DFT results

monoclinic HfO2(-111) hydroxylated with 2.3 nm⁻² terminal OH and 2.3 nm⁻² bridging OH, recoil ejection of Hf from the surface, kick along the outward normal to the Hf atom, which has 6 Hf-O bonds to the surface and lies 2.28 Å below the highest atom, 1.31 nm² cell at 0 K; r2SCAN meta-GGA; mean d_Hf-O to the surface prior to the kick 2.11 Å; Bader partial charge on the recoil hafnium atom before it is kicked 2.63 e; mean Bader charge ⟨q_O⟩ of its bonding partners before the recoil -1.32 e